First-principles data

HSE predicts that the Sc-vacancy pair (Sc_Ga–V_N) in GaN (gallium mononitride) (minimum-energy configuration at every charge state) (remark: the spin is unsure; not checked against measurements) has an ε(−/0) − Ev of 3.12 eV, a dε(0/-1)/dP, referenced to the VBM of 7 meV/GPa and a d[EC − ε(0/-1)]/dP of 31 meV/GPa.

HSE gives substitutional Hf on the Nb site in ferroelectric lithium metaniobate (R3c) (remark: spin-orbit coupling matters here, and is left out; less sure for a partly filled d or f shell; the host's gap is unsure) an ε(+/3+) − Ev of 1.18 eV, an Ec − ε(+/3+) of 3.95 eV, an ε(−/+) − Ev of 1.26 eV and an Ec − ε(−/+) of 3.87 eV.